bare Ru(0001) versus amorphous Si3N4 with 4.3 F and 4.3 NH per nm², initial uptake of RuO4 with no inhibitor, p_precursor = 10 Pa by transition-state theory on optB88-vdW//r²SCAN+rVV10 (no better than guessing on published processes) (remark: r2SCAN+rVV10 missed its lab check on sticking probabilities; first steps on ideal surfaces, not a film's selectivity; one patch of a glass that a learned potential made; the slab has a lower form; this approach missed its lab check on selectivity; uptake on Ru(0001) may be too high; uptake on fluorinated Si3N4 may be too high) → log10 of the uptake rate on Ru(0001) over that on fluorinated Si3N4 (150 °C) 10.4, log10 of the uptake rate on Ru(0001) over that on fluorinated Si3N4 (250 °C) 9.3, log10 of the uptake rate on Ru(0001) over that on fluorinated Si3N4 (350 °C) 9.0